Task: estimate the MACE-MPA-0 (machine-learned potential) result for L10 CoPt (+1.5% biaxial strain in the (001) plane).
Answer: energy relative to the unstrained cell 5.354 meV/atom and mean in-plane stress, positive in tension 4.072 GPa

Q: What does GGA-PBEsol give for W₂Ru₇Ir (P3m1)?
A: The volume is 14 Å³/atom.

Q: What does GGA-PBEsol give for ordered Hg₀.₅Zn₀.₅S₀.₅Te₀.₅ (R3m)?
A: The shear modulus (Hill average) is 20.45 GPa, the Young's modulus (Hill average) is 54.56 GPa, the elastic constant C11 is 87.02 GPa, the elastic constant C12 is 40.04 GPa, the elastic constant C13 is 35.56 GPa and the elastic constant C33 is 96.99 GPa.

Q: What does SevenNet-0 (machine-learned potential) give for LaEuAg₂Cu₂Ge₄ (C222)?
A: The volume is 20 Å³/atom.

Q: What does r²SCAN+SOC give for MgWN₂ (P6₃/mmc)?
A: The hole mass (harmonic mean over directions) is 0.378 m_e.

Q: What does r²SCAN give for Li₅HF₄ (R3̄m)?
A: The formation energy is -2.7 eV/atom.

Task: estimate the MN12-SX result for PbZn₃SSe₃ (Pmm2) (+1.5% uniaxial strain along [010], other dimensions held).
Answer: calculated smallest direct gap 2.179 eV

Q: What does HSE give for praseodymium oxysulfide (P3̄m1)?
A: The net magnetic moment is 0.8 μB/atom.

Task: estimate the r²SCAN+SOC result for Ti₂RuNiBi₂ (I4̄2d) (+1.6% biaxial strain in the (001) plane).
Answer: calculated band gap 0.4 eV

Q: What does GGA-PBEsol give for ordered TiMnCoGa₀.₅Al₀.₅ (P4̄m2)?
A: The shear modulus (Hill average) is 102.0 GPa, the Young's modulus (Hill average) is 261.2 GPa, the elastic constant C11 is 343.5 GPa, the elastic constant C12 is 105.6 GPa, the elastic constant C13 is 144.5 GPa and the elastic constant C33 is 306.2 GPa.

Task: estimate the Stillinger-Weber (force field) result for ordered Cd₀.₅Hg₀.₅S₀.₂₅Se₀.₇₅ (P3m1).
Answer: elastic constant C44 23.34 GPa, Poisson's ratio (Hill average) 0.295, longitudinal speed of sound in a polycrystal 3.624 km/s, transverse speed of sound in a polycrystal 1.955 km/s and elastic Debye temperature 216.2 K

Q: What does GGA-PBEsol give for InGaTe₃ (P6₁)?
A: The volume is 33 Å³/atom.

Q: What does GGA-PBEsol give for Sr4Al2C (I41/amd)?
A: The density of states within about 0.4 eV of the Fermi level is 0.911 states/eV per atom.

Task: estimate the PET-OMAD-S+D3(BJ) (machine-learned potential) result for SbAsTe₃ (C2/m).
Answer: volume 28 Å³/atom

Q: What does HSE give for Ga4Al2N3AsP2 (R3)?
A: The density of states within about 0.4 eV of the Fermi level is 0.047 states/eV per atom.

Q: What does HSE give for lutetium oxyfluoride (R3̄m)?
A: The volume is 13 Å³/atom.